Simulation summary

Within r2SCAN+rVV10, Pd4Pt2Au3Bi [I4/mmm] is found to have an elastic shear modulus of 46 GPa and an E-modulus of 127 GPa.
Within r2SCAN, the (001) surface of GaTh2Hf3N3 [Cmcm] is found to have a surface energy σ of 1.83 J/m2.
Within r2SCAN, NdMo6As2Te6 [R-3] is found to have a bulk modulus K of 67 GPa.
BiIn2O3ClF2 [Pbcm] was studied in r2SCAN+rVV10, where its elastic shear modulus equals 39 GPa and its E-modulus equals 100 GPa.
Within r2SCAN, the (211) surface of Ta3NbGa2C [Fd-3m] is found to have a surface energy σ of 2.37 J/m2.
Within r2SCAN+rVV10, KAsS2 [R-3] is found to have a magnetic moment of 0.00 μ_B/atom.
Within r2SCAN, MnTi2O6 [Cmmm] is found to have a bulk modulus K of 239 GPa.
ScV2N [P4/nmm] was studied in r2SCAN, where its elastic shear modulus equals 80 GPa and its E-modulus equals 205 GPa.